First-principles data

At the PBE+D3 level, SrO2 in I4/mmm, no. 139 shows a calculated band-gap energy of 3.03 eV.